Simulation summary

formula, space group, method, result
MnRh5Ir2, I4/mmm, r2SCAN, magnitude of the Mn spin magnetic moment with spin-orbit coupling 3.75 μ_B; magnitude of the Ir spin magnetic moment with spin-orbit coupling 0.19 μ_B; total m_s (with SOC) 3.08 μB per formula unit
strontium copper mercury fluoride SrCuHgF6, C2, r2SCAN, magnitude of the Cu spin magnetic moment with spin-orbit coupling 0.77 μ_B; total m_s (with SOC) 1.00 μB per formula unit